Simulation summary

## reaction MoF2Cl⁺(g) → MoFCl(g) + F⁺(g)
ωB97M-V//ωB97X-D3(BJ) results
remark: not checked against measurements
dissociation energy at 0 K: 13.48 eV

## RuH(CO)⁺ → Ru(CO)⁺ + H (gas phase)
ωB97M-V//ωB97X-D3(BJ) results
remark: not checked against measurements
dissociation energy at 0 K: 2.31 eV

## gas-phase dissociation SiEt2Cl2⁻ → SiEt2Cl + Cl⁻
ωB97M-V//ωB97X-D3(BJ) results
remark: not checked against measurements; the ion is at best metastable
dissociation energy at 0 K: 1.34 eV

## gas-phase dissociation TiCl3(OPh)⁺ → TiCl3 + OPh⁺
ωB97M-V//ωB97X-D3(BJ) results
remark: not checked against measurements
dissociation energy at 0 K: 3.05 eV

## gas-phase dissociation MoCl5(NH2)⁺ (rearranged) → MoCl5 + NH2⁺
ωB97M-V//ωB97X-D3(BJ) results
remark: not checked against measurements
dissociation energy at 0 K: 3.88 eV

## Sb(OH)2 + OH⁺ product channel in the gas-phase dissociation of Sb(OH)3⁺
ωB97M-V//ωB97X-D3(BJ) results
remark: not checked against measurements
dissociation energy at 0 K: 7.00 eV

## gas-phase dissociation AlMe2(iBu)⁻ → AlMe2⁻ + iBu
ωB97M-V//ωB97X-D3(BJ) results
remark: not checked against measurements; the ion is at best metastable
dissociation energy at 0 K: 2.40 eV

## the gas-phase dissociation CHFCl⁻ → CHCl⁻ + F
ωB97M-V//ωB97X-D3(BJ) results
remark: not checked against measurements
dissociation energy at 0 K: 4.79 eV

## the gas-phase dissociation GaCl2(SMe)⁺ → GaCl2 + SMe⁺
ωB97M-V//ωB97X-D3(BJ) results
remark: not checked against measurements
dissociation energy at 0 K: 3.05 eV

## loss of Cl⁻ from gaseous YCl3(NH3)⁻ to give YCl2(NH3)
ωB97M-V//ωB97X-D3(BJ) results
remark: not checked against measurements
dissociation energy at 0 K: 2.66 eV

## gas-phase dissociation Ga(OAc)⁺ → Ga + OAc⁺ (rearranged)
ωB97M-V//ωB97X-D3(BJ) results
remark: not checked against measurements
dissociation energy at 0 K: 3.38 eV

## gas-phase dissociation ZnCl(NEtMe)⁺ → Zn(NEtMe)⁺ + Cl
ωB97M-V//ωB97X-D3(BJ) results
remark: not checked against measurements
dissociation energy at 0 K: 4.05 eV